Calculated properties

arsenic dangling bond (backed by two gallium atoms and one indium atom) with added chlorine near the interface of In0.5Ga0.5As(110) with Al2O3, 1.0 Å into the In0.5Ga0.5As from interface 2, lower (110) face of In0.5Ga0.5As against Al2O3; r2SCAN (remark: one site in one model; one charge is only metastable; a lower structure may be missing; the passivant also bonds to other atoms; the passivant doesn't stay bonded at the defect; the defect moves or rebonds away from this site; a nearby site is lower; a lower state of another sort isn't counted; the same calculation in HSE06 missed its lab check); Fermi level position above the In0.5Ga0.5As VBM where the stable charge state changes between 0 and -1: 0.72 eV; Fermi level position above the In0.5Ga0.5As VBM where the stable charge state changes between 0 and -2: 0.70 eV